Relaxed structures from a DFT study of a free-standing (100) film of 6 cation layers cut from polar orthorhombic (Pca21) Hf0.5Zr0.5O2; polar axis c, Hf and Zr in alternate planes, 1×2 cell, bare, doped with 2 Dy for Hf and 1 O vacancy per 51 Å² cell

They can include metastable forms, forms that only their symmetry keeps from distorting, and reference structures, such as a clean host or a free molecule. Many lattices were held, and may come from another functional. Learned potentials proposed many of the starting structures, and made any amorphous part.

A film (2 Dy, 10 Hf, 47 O and 12 Zr atoms), relaxed in r2SCAN+rVV10:
71
Lattice="5.0387 0 0 0 10.1229 0 0 0 29.3" pbc="T T F"
O 2.47 2.364 6.98
O 2.464 7.417 6.984
O 5.012 0.016 7.139
O 5.009 5.075 7.151
Zr 1.269 3.666 7.884
Zr 1.266 8.728 7.879
Hf 3.712 1.191 8.094
Hf 3.707 6.251 8.102
O 4.814 2.733 8.767
O 4.808 7.797 8.76
O 2.39 4.927 9.031
O 2.394 9.988 9.015
O 2.404 2.389 9.577
O 2.401 7.449 9.584
O 4.786 0.286 9.861
O 4.781 5.353 9.877
Zr 3.714 3.668 10.508
Zr 3.716 8.729 10.503
Hf 1.313 1.144 10.794
Hf 1.316 6.203 10.807
O 0.3 2.861 11.396
O 0.301 7.92 11.388
O 2.663 4.934 11.808
O 2.659 9.997 11.784
O 2.674 2.393 12.15
O 2.674 7.45 12.163
O 0.281 0.357 12.529
O 0.284 5.424 12.554
Zr 1.323 3.652 13.148
Zr 1.318 8.712 13.14
Hf 3.684 1.123 13.443
Hf 3.679 6.181 13.465
O 4.7 2.885 14.024
O 4.693 7.943 14.013
O 2.337 4.923 14.501
O 2.345 9.985 14.453
O 2.334 2.379 14.754
O 2.324 7.433 14.778
O 4.728 0.359 15.164
O 4.722 5.435 15.204
Zr 3.705 3.649 15.783
Zr 3.706 8.697 15.764
Hf 1.32 1.12 16.072
Hf 1.331 6.159 16.125
O 0.314 2.869 16.673
O 0.33 7.924 16.666
O 2.682 9.996 17.05
O 2.691 4.928 17.162
O 2.701 2.396 17.364
O 2.741 7.437 17.41
O 0.282 0.292 17.798
O 0.278 5.419 17.866
Zr 1.361 8.682 18.377
Zr 1.375 3.68 18.456
Hf 3.683 1.122 18.637
Hf 3.649 6.144 18.825
O 4.87 2.725 19.358
O 4.947 7.777 19.53
O 2.339 10.022 19.586
O 2.263 4.946 19.815
O 2.431 2.346 19.97
O 2.482 7.553 20.029
O 4.648 0.368 20.494
O 4.593 5.33 20.523
Dy 3.874 3.5 21.124
Zr 3.585 8.907 21.147
Zr 1.281 1.175 21.174
Dy 0.969 6.612 21.211
O 0.575 2.721 22.16
O 2.29 9.975 22.248
O 4.616 7.766 22.32

A film (2 Dy, 10 Hf, 47 O and 12 Zr atoms), relaxed in r2SCAN+rVV10:
71
Lattice="5.0387 0 0 0 10.1229 0 0 0 29.4" pbc="T T F"
O 2.481 2.379 7.022
O 2.468 7.419 7.006
O 5.021 0.026 7.164
O 5.012 5.076 7.177
Zr 1.273 3.678 7.918
Zr 1.273 8.734 7.903
Hf 3.725 1.197 8.127
Hf 3.711 6.259 8.126
O 4.831 2.735 8.815
O 4.813 7.802 8.785
O 2.409 9.992 9.026
O 2.398 4.935 9.062
O 2.419 2.395 9.628
O 2.402 7.457 9.603
O 4.802 0.285 9.885
O 4.794 5.354 9.902
Zr 3.723 3.681 10.546
Zr 3.718 8.736 10.528
Hf 1.307 1.159 10.83
Hf 1.326 6.211 10.83
O 0.304 7.918 11.42
O 0.293 2.864 11.455
O 2.668 4.946 11.834
O 2.649 10.009 11.786
O 2.673 2.408 12.222
O 2.696 7.463 12.173
O 0.27 0.354 12.558
O 0.289 5.426 12.582
Zr 1.33 3.669 13.2
Zr 1.329 8.725 13.154
Hf 3.705 1.148 13.49
Hf 3.691 6.197 13.489
O 4.743 2.874 14.109
O 4.706 7.95 14.073
O 2.389 9.992 14.439
O 2.359 4.932 14.513
O 2.29 7.46 14.749
O 2.368 2.379 14.867
O 4.771 0.388 15.22
O 4.737 5.41 15.228
Zr 3.663 8.776 15.752
Zr 3.746 3.631 15.873
Hf 1.355 6.148 16.09
Hf 1.276 1.237 16.216
O 0.351 2.953 16.824
O 0.121 7.768 16.82
O 2.775 5.001 17.108
O 2.607 10.047 17.086
O 2.633 7.531 17.237
O 2.744 2.459 17.581
O 0.167 0.26 17.842
O 0.506 5.462 17.963
Zr 1.326 8.719 18.356
Hf 3.824 6.403 18.474
Hf 3.688 1.14 18.849
Zr 1.599 3.872 18.752
O 0.128 2.531 19.521
O 3.204 4.904 19.623
O 4.936 7.778 19.6
O 2.252 10.036 19.631
O 2.402 7.438 19.746
O 2.654 2.456 20.299
O 0.781 4.827 20.644
O 4.483 0.237 20.667
Zr 4.266 3.59 21.002
Zr 3.463 8.676 21.039
Dy 1.26 1.034 21.402
Dy 1.022 6.816 21.417
O 4.071 7.102 22.096
O 1.77 9.005 22.054
O 0.007 2.52 22.394

A film (2 Dy, 10 Hf, 47 O and 12 Zr atoms), relaxed in r2SCAN+rVV10:
71
Lattice="5.0387 0 0 0 10.1229 0 0 0 29.4" pbc="T T F"
O 2.387 2.339 7.02
O 2.388 7.404 7.035
O 4.93 5.055 7.189
O 4.929 10.115 7.181
Zr 1.188 3.645 7.923
Zr 1.184 8.711 7.926
Hf 3.63 1.17 8.136
Hf 3.631 6.23 8.147
O 4.731 2.712 8.809
O 4.736 7.772 8.816
O 2.314 4.905 9.061
O 2.313 9.969 9.063
O 2.318 2.37 9.616
O 2.327 7.427 9.64
O 4.71 0.26 9.901
O 4.707 5.324 9.913
Zr 3.631 3.646 10.548
Zr 3.639 8.711 10.553
Hf 1.238 1.119 10.835
Hf 1.225 6.188 10.852
O 0.215 2.827 11.446
O 0.211 7.895 11.452
O 2.569 4.916 11.832
O 2.581 9.978 11.829
O 2.61 2.376 12.182
O 2.587 7.435 12.231
O 0.2 0.33 12.57
O 0.185 5.386 12.585
Zr 1.242 3.631 13.173
Zr 1.239 8.696 13.204
Hf 3.61 1.101 13.488
Hf 3.603 6.168 13.514
O 4.632 2.852 14.116
O 4.649 7.892 14.097
O 2.268 4.903 14.51
O 2.274 9.964 14.488
O 2.219 2.369 14.75
O 2.275 7.405 14.873
O 4.661 0.297 15.196
O 4.662 5.411 15.244
Zr 3.574 3.674 15.786
Zr 3.672 8.644 15.868
Hf 1.269 1.049 16.072
Hf 1.207 6.222 16.231
O 0.282 7.939 16.81
O 5.008 2.637 16.901
O 2.698 10.03 17.041
O 2.458 2.436 17.242
O 2.549 4.941 17.188
O 2.675 7.461 17.567
O 0.073 5.257 17.844
O 0.385 0.264 17.869
Hf 3.804 1.364 18.365
Zr 1.28 3.681 18.485
Zr 1.464 8.843 18.664
Hf 3.552 6.111 18.894
O 5.022 7.524 19.506
O 2.966 10.077 19.526
O 0.144 2.354 19.636
O 2.727 2.593 19.728
O 2.032 5.068 19.774
O 2.531 7.549 20.259
O 4.48 5.148 20.598
O 0.723 9.747 20.598
Zr 1.662 1.334 20.972
Zr 0.912 6.488 20.988
Dy 3.91 9.015 21.326
Dy 4.104 3.188 21.462
O 3.372 1.009 21.981
O 1.027 2.8 22.147
O 0.073 7.503 22.38

A film (2 Dy, 10 Hf, 47 O and 12 Zr atoms), relaxed in r2SCAN+rVV10:
71
Lattice="5.0387 0 0 0 10.1229 0 0 0 29.6" pbc="T T F"
O 4.83 0.903 7.038
O 4.827 5.957 7.012
O 2.31 8.283 7.241
O 2.308 3.212 7.262
Zr 1.073 4.722 7.9
Zr 1.081 9.783 7.908
Hf 3.628 2.046 8.2
Hf 3.631 7.112 8.175
O 4.867 3.505 8.775
O 4.867 8.567 8.764
O 2.514 0.518 9.108
O 2.516 5.58 9.092
O 0.017 5.946 9.631
O 0.017 0.881 9.668
O 2.722 2.89 10.028
O 2.719 7.959 9.99
Zr 3.948 4.462 10.548
Zr 3.941 9.516 10.561
Hf 1.434 1.661 10.943
Hf 1.433 6.731 10.908
O 0.204 3.206 11.438
O 0.216 8.278 11.419
O 2.502 0.128 11.894
O 2.495 5.187 11.879
O 4.994 5.619 12.245
O 4.994 0.551 12.307
O 2.289 7.577 12.685
O 2.27 2.494 12.757
Zr 1.027 4.077 13.217
Zr 1.047 9.132 13.234
Hf 3.553 6.312 13.593
Hf 3.557 1.239 13.654
O 4.774 2.81 14.12
O 4.77 7.881 14.073
O 2.489 4.769 14.587
O 2.483 9.842 14.608
O 5.032 5.228 14.876
O 0.004 0.154 14.977
O 2.702 7.168 15.342
O 2.732 2.07 15.492
Zr 3.953 3.678 15.881
Zr 3.954 8.705 15.901
Hf 1.428 5.916 16.26
Hf 1.436 0.81 16.364
O 0.232 7.477 16.744
O 0.196 2.379 16.817
O 2.461 4.345 17.266
O 2.554 9.441 17.289
O 4.949 4.829 17.498
O 0 9.836 17.638
O 2.316 6.785 17.967
O 2.199 1.609 18.334
Zr 0.978 3.308 18.544
Zr 1.078 8.28 18.634
Hf 3.492 5.465 18.927
Hf 3.638 0.345 19.005
O 4.766 7.001 19.398
O 4.886 1.92 19.575
O 2.46 3.852 19.894
O 2.42 9.163 19.961
O 4.963 4.473 20.125
O 4.991 9.406 20.279
O 2.51 6.323 20.577
Dy 1.111 0.909 21.102
Dy 3.951 7.741 21.249
O 3.215 1.167 21.349
Zr 3.824 3.09 21.365
Zr 1.334 5.06 21.654
O 0.642 2.854 22.075
O 0.344 6.584 22.365
O 2.96 4.352 22.588

A film (2 Dy, 10 Hf, 47 O and 12 Zr atoms), relaxed in r2SCAN+rVV10:
71
Lattice="5.0387 0 0 0 10.1229 0 0 0 29.3" pbc="T T F"
O 2.497 2.302 6.99
O 2.5 7.373 6.989
O 0.003 5.025 7.148
O 0.003 10.086 7.158
Zr 1.298 3.614 7.883
Zr 1.3 8.676 7.89
Hf 3.74 1.14 8.11
Hf 3.741 6.2 8.104
O 4.839 2.687 8.77
O 4.843 7.744 8.775
O 2.423 4.873 9.019
O 2.422 9.937 9.035
O 2.431 2.337 9.59
O 2.433 7.398 9.589
O 4.814 0.242 9.888
O 4.811 5.3 9.873
Zr 3.743 3.618 10.513
Zr 3.74 8.682 10.516
Hf 1.352 1.092 10.814
Hf 1.334 6.162 10.807
O 0.331 2.808 11.401
O 0.325 7.879 11.408
O 2.674 4.885 11.789
O 2.69 9.944 11.811
O 2.717 2.337 12.167
O 2.693 7.406 12.168
O 0.291 5.364 12.54
O 0.318 0.325 12.571
Zr 1.342 3.598 13.141
Zr 1.347 8.676 13.162
Hf 3.727 1.085 13.491
Hf 3.705 6.139 13.453
O 4.726 7.893 14.028
O 4.719 2.85 14.054
O 2.344 4.897 14.457
O 2.396 9.94 14.497
O 2.324 2.346 14.751
O 2.327 7.398 14.772
O 4.787 0.31 15.25
O 4.726 5.41 15.207
Zr 3.668 3.638 15.766
Zr 3.716 8.625 15.79
Hf 1.411 1.053 16.13
Hf 1.33 6.172 16.113
O 0.311 7.892 16.745
O 0.138 2.727 16.803
O 2.621 4.902 17.088
O 2.859 9.925 17.111
O 2.599 2.474 17.283
O 2.747 7.366 17.421
O 0.233 5.308 17.84
O 0.761 0.557 18.037
Zr 1.312 3.616 18.408
Dy 3.847 1.251 18.535
Dy 1.321 8.674 18.531
Zr 3.676 6.125 18.756
O 4.812 7.619 19.62
O 4.978 2.758 19.677
O 2.283 4.934 19.691
O 2.426 2.344 20.127
O 4.7 0.042 20.328
O 2.409 7.472 20.291
O 4.671 5.199 20.591
Hf 0.935 1.36 21.102
Zr 3.818 8.618 21.24
Zr 3.568 3.691 21.263
Hf 1.172 6.187 21.293
O 2.235 9.995 21.556
O 4.807 2.445 22.274
O 2.27 4.871 22.288
O 0.029 7.515 22.311

A film (2 Dy, 10 Hf, 47 O and 12 Zr atoms), relaxed in r2SCAN+rVV10:
71
Lattice="5.0387 0 0 0 10.1229 0 0 0 29.3" pbc="T T F"
O 2.451 2.382 6.989
O 2.47 7.463 7.027
O 4.987 0.018 7.138
O 5.003 5.102 7.147
Zr 1.258 3.695 7.892
Zr 1.251 8.765 7.907
Hf 3.698 1.21 8.095
Hf 3.716 6.276 8.12
O 4.811 2.738 8.77
O 4.837 7.795 8.822
O 2.397 4.955 9.018
O 2.379 10.023 9.039
O 2.394 2.419 9.587
O 2.423 7.476 9.643
O 4.788 0.278 9.84
O 4.804 5.336 9.86
Zr 3.7 3.693 10.519
Zr 3.73 8.755 10.551
Hf 1.302 1.154 10.784
Hf 1.3 6.224 10.817
O 0.251 2.828 11.418
O 0.257 7.883 11.48
O 2.632 4.957 11.782
O 2.636 10.018 11.8
O 2.635 2.415 12.168
O 2.657 7.481 12.245
O 0.233 0.296 12.465
O 0.237 5.381 12.52
Zr 1.275 3.659 13.155
Zr 1.296 8.731 13.209
Hf 3.665 1.105 13.412
Hf 3.699 6.198 13.493
O 4.713 2.789 14.066
O 4.806 7.821 14.197
O 2.362 4.926 14.438
O 2.373 9.983 14.496
O 2.29 2.377 14.78
O 2.386 7.458 14.867
O 4.791 0.247 14.99
O 4.796 5.247 15.139
Zr 3.675 3.593 15.781
Zr 3.797 8.774 15.906
Hf 1.357 6.124 16.046
Hf 1.287 1.055 16.074
O 5.008 2.49 16.876
O 0.064 7.489 16.932
O 2.69 4.917 17.041
O 2.58 9.991 17.153
O 2.434 2.434 17.404
O 2.634 7.392 17.417
O 0.074 10.002 17.388
O 0.277 5.076 17.747
Dy 3.911 1.258 18.461
Zr 3.851 6.231 18.494
Dy 1.264 8.642 18.502
Zr 1.442 3.725 18.624
O 0.24 2.425 19.643
O 2.754 4.931 19.639
O 0.052 7.316 19.725
O 2.635 7.551 20.216
O 0.11 9.972 20.192
O 2.669 2.364 20.273
O 0.275 4.824 20.503
Hf 1.201 1.288 21.151
Hf 1.45 6.224 21.233
Zr 4.081 8.569 21.215
Zr 3.885 3.704 21.287
O 2.629 9.995 21.605
O 2.726 5.034 22.239
O 0.041 2.381 22.297
O 0.279 7.456 22.311

A film (2 Dy, 10 Hf, 47 O and 12 Zr atoms), relaxed in r2SCAN+rVV10:
71
Lattice="5.0387 0 0 0 10.1229 0 0 0 29.4" pbc="T T F"
O 2.453 2.299 6.981
O 2.456 7.367 6.988
O 4.998 5.02 7.144
O 4.995 10.074 7.146
Zr 1.256 3.608 7.88
Zr 1.253 8.669 7.888
Hf 3.696 1.131 8.097
Hf 3.699 6.193 8.1
O 4.799 2.674 8.761
O 4.799 7.735 8.778
O 2.38 4.871 9.017
O 2.376 9.934 9.027
O 2.391 2.332 9.58
O 2.384 7.397 9.588
O 4.77 0.228 9.868
O 4.772 5.289 9.864
Zr 3.702 3.611 10.506
Zr 3.695 8.676 10.513
Hf 1.299 1.089 10.797
Hf 1.293 6.151 10.8
O 0.291 2.805 11.386
O 0.265 7.852 11.418
O 2.638 4.883 11.781
O 2.635 9.941 11.799
O 2.666 2.336 12.159
O 2.652 7.405 12.164
O 0.252 0.293 12.53
O 0.253 5.358 12.537
Zr 1.314 3.605 13.136
Zr 1.286 8.659 13.151
Hf 3.667 1.057 13.458
Hf 3.669 6.14 13.457
O 4.713 2.799 14.014
O 4.677 7.882 14.08
O 2.329 4.885 14.454
O 2.305 9.947 14.475
O 2.335 2.34 14.765
O 2.26 7.406 14.752
O 4.708 0.285 15.188
O 4.708 5.373 15.186
Zr 3.707 3.599 15.749
Zr 3.629 8.629 15.805
Hf 1.303 1.085 16.064
Hf 1.316 6.129 16.124
O 0.305 2.845 16.671
O 0.054 7.732 16.917
O 2.697 4.84 17.056
O 2.657 9.973 17.111
O 2.558 7.422 17.31
O 2.674 2.347 17.442
O 0.269 0.398 17.768
O 0.444 5.303 17.855
Zr 1.338 3.602 18.455
Dy 1.335 8.78 18.491
Dy 3.693 6.111 18.597
Zr 3.729 1.127 18.7
O 4.835 2.692 19.429
O 2.383 4.843 19.768
O 2.562 10.006 19.819
O 2.407 2.359 20.257
O 2.573 7.439 20.258
O 5.002 9.972 20.334
O 4.888 5.154 20.542
Zr 3.758 3.646 21.215
Hf 1.278 1.052 21.272
Hf 1.441 6.029 21.271
Zr 3.63 8.852 21.33
O 0.107 7.573 21.77
O 4.991 2.305 22.096
O 2.533 4.823 22.368
O 2.44 10.039 22.419

A film (2 Dy, 10 Hf, 47 O and 12 Zr atoms), relaxed in r2SCAN+rVV10:
71
Lattice="5.0387 0 0 0 10.1229 0 0 0 29.5" pbc="T T F"
O 4.849 0.74 7.025
O 4.846 5.789 7.021
O 2.333 3.072 7.22
O 2.33 8.13 7.211
Zr 1.088 4.548 7.904
Zr 1.091 9.611 7.897
Hf 3.636 1.893 8.169
Hf 3.635 6.953 8.16
O 4.89 3.323 8.791
O 4.884 8.389 8.769
O 2.513 0.38 9.077
O 2.513 5.441 9.084
O 0.008 5.772 9.644
O 0.007 0.711 9.655
O 2.691 7.831 9.946
O 2.684 2.773 9.958
Zr 3.943 4.292 10.556
Zr 3.941 9.35 10.552
Hf 1.434 1.522 10.9
Hf 1.437 6.582 10.888
O 0.188 8.094 11.442
O 0.163 3.015 11.475
O 2.506 0.008 11.851
O 2.496 5.06 11.866
O 5.018 0.381 12.288
O 5.003 5.445 12.258
O 2.349 2.415 12.641
O 2.351 7.472 12.622
Zr 1.043 3.914 13.226
Zr 1.061 8.966 13.219
Hf 3.573 1.137 13.588
Hf 3.553 6.169 13.583
O 4.845 7.668 14.138
O 4.883 2.597 14.207
O 2.497 9.76 14.532
O 2.478 4.678 14.575
O 4.999 5.058 14.869
O 5.026 10.098 14.947
O 2.62 2.058 15.283
O 2.585 7.132 15.269
Zr 3.962 3.514 15.925
Zr 3.945 8.551 15.871
Hf 1.45 0.741 16.238
Hf 1.387 5.816 16.236
O 4.902 7.135 16.94
O 5.026 2.044 17.029
O 2.629 4.461 17.231
O 2.609 9.418 17.169
O 0.096 4.589 17.393
O 0.139 9.651 17.648
O 2.436 1.723 17.835
O 2.118 6.832 17.967
Dy 1.23 3.258 18.636
Dy 3.942 5.939 18.578
Zr 3.904 0.745 18.672
Zr 1.364 8.452 18.822
O 4.916 2.058 19.833
O 2.614 9.75 19.793
O 0.014 7.28 19.852
O 0.042 4.666 20.3
O 2.454 2.321 20.515
O 2.483 7.271 20.55
O 0.103 9.719 20.474
Hf 1.075 6.125 21.336
Hf 1.326 0.912 21.377
Zr 3.961 3.295 21.378
Zr 3.785 8.537 21.437
O 2.555 4.767 21.794
O 0.11 2.111 22.448
O 2.579 9.85 22.385
O 4.977 7.256 22.479

A film (2 Dy, 10 Hf, 47 O and 12 Zr atoms), relaxed in r2SCAN+rVV10:
71
Lattice="5.0387 0 0 0 10.1229 0 0 0 29.3" pbc="T T F"
O 4.911 0.226 6.988
O 2.386 2.623 6.993
O 4.916 5.369 7.007
O 2.525 7.811 7.32
Zr 1.144 4.029 7.806
Hf 3.658 1.459 8.006
Zr 1.161 9.175 7.956
Hf 3.761 6.512 8.206
O 4.906 2.83 8.677
O 2.376 5.179 8.929
O 0.121 7.803 8.949
O 2.605 0.002 9.079
O 0.112 0.245 9.596
O 2.585 2.496 9.637
O 4.907 5.237 9.612
O 2.914 7.401 10.22
Zr 3.874 3.751 10.577
Hf 1.299 6.182 10.648
Zr 4.11 8.981 10.678
Hf 1.527 1.162 10.777
O 0.358 2.754 11.334
O 0.473 7.772 11.568
O 2.635 5.009 11.703
O 2.658 9.901 11.847
O 0.115 0.309 12.204
O 2.711 2.385 12.208
O 0.234 5.181 12.242
Zr 1.342 3.664 13.127
Dy 3.718 6.158 13.414
Dy 1.177 8.89 13.417
Zr 3.749 1.107 13.507
O 4.247 8.185 13.852
O 4.783 2.837 14.032
O 2.263 4.875 14.517
O 2.466 10.108 14.65
O 2.173 7.417 14.847
O 2.414 2.391 14.855
O 4.96 0.22 15.066
O 4.744 5.379 15.161
Zr 3.716 3.664 15.815
Zr 3.639 8.657 15.795
Hf 1.325 6.094 16.139
Hf 1.398 1.108 16.163
O 0.29 2.814 16.697
O 0.237 7.852 16.659
O 2.679 4.869 17.145
O 2.699 9.938 17.165
O 2.604 7.367 17.511
O 2.646 2.322 17.557
O 0.259 0.265 17.808
O 0.238 5.302 17.833
Zr 1.263 3.596 18.497
Zr 1.25 8.667 18.459
Hf 3.684 1.019 18.787
Hf 3.669 6.098 18.769
O 4.794 2.651 19.413
O 4.766 7.74 19.378
O 2.365 4.836 19.718
O 2.345 9.893 19.718
O 2.423 2.264 20.302
O 2.409 7.324 20.281
O 4.792 0.069 20.466
O 4.806 5.129 20.462
Zr 3.726 3.59 21.238
Zr 3.708 8.651 21.226
Hf 1.275 0.987 21.341
Hf 1.279 6.047 21.34
O 0.024 2.397 22.128
O 0.016 7.458 22.106
O 2.464 4.795 22.312
O 2.454 9.852 22.31

A film (2 Dy, 10 Hf, 47 O and 12 Zr atoms), relaxed in r2SCAN+rVV10:
71
Lattice="5.0387 0 0 0 10.1229 0 0 0 29.4" pbc="T T F"
O 4.876 0.312 6.998
O 2.329 2.654 7.014
O 4.943 5.408 7.167
O 2.47 7.838 7.363
Zr 1.166 4.038 7.938
Hf 3.628 1.512 8.032
Zr 1.141 9.251 7.956
Hf 3.73 6.57 8.293
O 4.769 2.961 8.726
O 0.024 7.958 8.909
O 2.564 0.077 9.12
O 2.384 5.205 9.092
O 0.052 0.402 9.612
O 2.429 2.602 9.612
O 4.882 5.374 9.804
O 2.878 7.495 10.205
Zr 3.764 3.807 10.588
Zr 4.056 9.083 10.642
Hf 1.47 1.261 10.839
Hf 1.317 6.282 10.792
O 0.304 2.905 11.351
O 0.501 7.986 11.477
O 2.739 5.193 11.898
O 2.634 9.948 11.887
O 2.744 2.413 12.165
O 0.108 0.398 12.284
O 0.294 5.551 12.501
Dy 1.31 3.715 13.269
Dy 1.169 8.899 13.416
Zr 3.692 1.157 13.523
Zr 3.774 6.076 13.643
O 4.329 7.96 13.909
O 4.643 2.796 14.186
O 2.437 4.914 14.724
O 2.499 10.055 14.681
O 2.226 7.39 14.884
O 2.329 2.352 14.959
O 4.975 0.104 15.082
O 4.856 5.293 15.209
Zr 3.696 3.56 15.927
Zr 3.666 8.652 15.851
Hf 1.369 1.036 16.21
Hf 1.392 6.074 16.242
O 0.258 7.805 16.71
O 0.286 2.733 16.813
O 2.683 9.891 17.214
O 2.711 4.828 17.277
O 2.652 2.272 17.623
O 2.631 7.33 17.586
O 0.232 0.189 17.858
O 0.263 5.261 17.906
Zr 1.253 8.618 18.523
Zr 1.271 3.548 18.58
Hf 3.689 0.976 18.855
Hf 3.682 6.037 18.855
O 4.777 7.69 19.446
O 4.805 2.594 19.501
O 2.372 4.784 19.819
O 2.348 9.848 19.773
O 2.43 2.216 20.375
O 2.419 7.272 20.355
O 4.798 0.019 20.528
O 4.817 5.074 20.539
Zr 3.731 3.54 21.322
Zr 3.719 8.6 21.29
Hf 1.277 0.939 21.407
Hf 1.294 5.993 21.42
O 0.031 2.343 22.208
O 0.023 7.408 22.173
O 2.476 4.746 22.402
O 2.459 9.803 22.369

A film (2 Dy, 10 Hf, 47 O and 12 Zr atoms), relaxed in r2SCAN+rVV10:
71
Lattice="5.0387 0 0 0 10.1229 0 0 0 29.4" pbc="T T F"
O 4.87 5.382 7.001
O 2.339 7.721 7.066
O 4.928 0.334 7.187
O 2.446 2.747 7.387
Zr 1.13 4.19 7.957
Zr 1.157 9.109 7.961
Hf 3.638 6.564 8.072
Hf 3.719 1.507 8.321
O 4.809 7.997 8.783
O 5.037 2.91 8.901
O 2.394 0.115 9.131
O 2.558 5.118 9.127
O 0.051 5.443 9.612
O 2.485 7.632 9.677
O 4.897 0.296 9.821
O 2.92 2.38 10.25
Zr 3.793 8.864 10.626
Zr 4.082 3.994 10.687
Hf 1.341 1.175 10.824
Hf 1.465 6.286 10.843
O 0.569 2.885 11.445
O 0.338 7.964 11.417
O 2.73 0.078 11.939
O 2.638 4.922 11.886
O 0.086 5.415 12.224
O 2.689 7.528 12.241
O 0.301 0.336 12.537
Zr 1.318 8.733 13.253
Dy 1.162 3.787 13.423
Zr 3.702 6.173 13.542
Hf 3.724 0.997 13.65
O 4.253 2.882 13.7
O 4.743 7.932 14.103
O 2.461 5.009 14.643
O 2.341 9.871 14.625
O 2.161 2.183 14.726
O 2.382 7.421 14.894
O 4.982 5.248 14.969
O 4.734 0.328 15.257
Dy 3.661 3.558 15.881
Zr 3.687 8.639 15.945
Hf 1.367 1.029 16.243
Zr 1.357 6.089 16.193
O 0.432 2.762 16.713
O 0.3 7.829 16.753
O 2.694 9.887 17.235
O 2.607 4.876 17.28
O 2.66 2.229 17.628
O 2.672 7.366 17.596
O 0.158 5.222 17.814
O 0.246 0.178 17.896
Zr 1.256 3.556 18.513
Zr 1.267 8.607 18.572
Hf 3.692 0.965 18.881
Hf 3.654 6.016 18.853
O 4.804 2.597 19.464
O 4.793 7.65 19.459
O 2.35 4.755 19.809
O 2.375 9.821 19.808
O 2.458 2.173 20.402
O 2.422 7.253 20.363
O 4.809 5.064 20.514
O 4.831 10.11 20.55
Zr 3.744 3.519 21.309
Zr 3.741 8.568 21.309
Hf 1.306 0.907 21.437
Hf 1.295 5.961 21.411
O 0.05 2.329 22.195
O 0.037 7.372 22.189
O 2.487 4.723 22.391
O 2.488 9.766 22.399

A film (2 Dy, 10 Hf, 47 O and 12 Zr atoms), relaxed in r2SCAN+rVV10:
71
Lattice="5.0387 0 0 0 10.1229 0 0 0 29.4" pbc="T T F"
O 2.375 7.402 7.013
O 2.357 2.392 7.092
O 4.911 0.024 7.197
O 4.876 5.028 7.192
Zr 1.171 8.715 7.908
Zr 1.11 3.657 7.994
Hf 3.6 6.242 8.141
Hf 3.611 1.189 8.16
O 4.756 7.74 8.849
O 4.686 2.705 8.976
O 2.346 9.945 8.97
O 2.28 4.931 9.051
O 2.327 7.451 9.618
O 2.201 2.401 9.689
O 4.694 0.269 9.91
O 4.701 5.263 9.897
Zr 3.59 8.771 10.545
Zr 3.486 3.718 10.604
Hf 1.142 6.269 10.811
Hf 1.053 1.266 10.943
O 0.189 7.978 11.467
O 4.836 2.697 11.791
O 2.478 5.043 11.812
O 2.475 10.104 11.753
O 2.346 2.49 12.223
O 2.594 7.575 12.191
O 0.079 5.552 12.508
O 0.074 0.263 12.654
Zr 1.265 8.793 13.204
Hf 3.549 1.344 13.301
Dy 1.123 3.859 13.419
Zr 3.632 6.391 13.496
O 4.672 8.052 14.169
O 2.362 0.093 14.46
O 4.944 2.161 14.609
O 2.538 5.098 14.637
O 2.162 7.572 14.847
O 2.521 2.609 14.884
O 4.997 5.199 15.126
Zr 3.755 3.803 15.994
Dy 3.581 8.831 15.976
Zr 1.343 1.489 16.093
Hf 1.343 6.241 16.19
O 0.346 3.01 16.942
O 0.166 7.75 16.897
O 2.365 0.087 17.179
O 2.711 5.082 17.21
O 4.928 0.235 17.366
O 2.702 2.532 17.57
O 2.57 7.581 17.675
O 0.262 5.353 17.897
Zr 1.09 8.917 18.414
Hf 3.65 1.109 18.722
Zr 1.289 3.793 18.703
Hf 3.735 6.298 18.761
O 4.953 2.518 19.459
O 0.012 7.624 19.554
O 2.513 9.846 19.67
O 2.722 4.849 19.772
O 5.037 10.084 20.175
O 2.546 2.268 20.321
O 0.218 4.867 20.519
O 2.72 7.256 20.5
Hf 1.434 0.911 21.266
Zr 3.944 3.51 21.271
Zr 3.982 8.61 21.255
Hf 1.532 6 21.466
O 0.139 2.185 22.145
O 0.247 7.408 22.209
O 2.685 9.859 22.251
O 2.733 4.717 22.387

A film (2 Dy, 10 Hf, 47 O and 12 Zr atoms), relaxed in r2SCAN+rVV10:
71
Lattice="5.0387 0 0 0 10.1229 0 0 0 29.2" pbc="T T F"
O 2.473 2.25 6.983
O 2.593 7.402 6.985
O 0.042 5.026 7.084
O 5.037 10.033 7.194
Zr 1.258 3.577 7.86
Zr 1.333 8.645 7.891
Hf 3.733 1.125 8.106
Hf 3.803 6.185 8.077
O 4.787 2.677 8.826
O 2.502 4.821 8.821
O 4.986 7.642 8.938
O 2.476 9.881 8.963
O 2.303 2.342 9.584
O 2.517 7.375 9.6
O 4.872 5.194 9.804
O 4.806 0.257 9.924
Zr 3.57 3.71 10.483
Zr 3.692 8.763 10.534
Hf 1.166 6.348 10.747
Hf 1.192 1.267 10.905
O 0.302 8.066 11.54
O 2.5 5.053 11.596
O 4.951 2.697 11.657
O 2.621 10.11 11.736
O 2.473 2.524 12.113
O 2.709 7.594 12.217
O 0.109 5.6 12.417
O 0.321 0.384 12.803
Zr 1.428 8.853 13.229
Hf 3.678 1.44 13.268
Dy 1.224 3.91 13.279
Zr 3.785 6.457 13.518
O 4.811 8.118 14.293
O 2.764 0 14.434
O 4.964 2.48 14.458
O 2.561 5.196 14.521
O 2.546 2.632 14.762
O 2.293 7.636 14.924
O 5.034 5.203 15.025
Zr 3.806 3.764 15.871
Dy 1.279 1.351 15.95
Zr 3.631 8.725 16.045
Hf 1.377 6.189 16.132
O 0.084 7.617 16.892
O 2.424 9.978 17.048
O 4.975 2.653 17.097
O 2.689 4.992 17.108
O 4.918 10.106 17.379
O 2.479 2.432 17.547
O 2.593 7.498 17.579
O 0.204 5.169 17.686
Zr 1.189 8.857 18.473
Hf 3.742 1.203 18.553
Zr 1.242 3.686 18.628
Hf 3.793 6.205 18.675
O 0.163 7.419 19.511
O 2.489 10.055 19.547
O 0.031 2.354 19.585
O 2.513 4.968 19.637
O 5.029 9.988 20.143
O 2.536 2.433 20.272
O 5.02 4.934 20.34
O 2.675 7.43 20.305
Hf 1.248 1.143 21.135
Hf 1.296 6.233 21.178
Zr 3.801 8.779 21.236
Zr 3.759 3.688 21.306
O 0.084 7.534 22.133
O 2.503 10.033 22.136
O 0.007 2.357 22.16
O 2.493 4.961 22.217
